Computed values

[r2SCAN] tausonite (strontium titanium oxide), -0.5% biaxial strain in the (001) plane: calculated direct band gap = 2.740 eV; vs experiment: unstrained SrTiO3 (cubic perovskite, Pm-3m): smallest direct gap = 3.75 eV (Γ-Γ)